Computed values

monoclinic Bi4Sb2Te9 (C2/m), atomically thin sheet, 2 layers / rVV10 (remark: doubtful) / cleavage energy: 0.39 J/m2
graphite (C) (P63/mmc), sheet, 2 layers / DFT-LDA / cleavage energy: 0.15 J/m2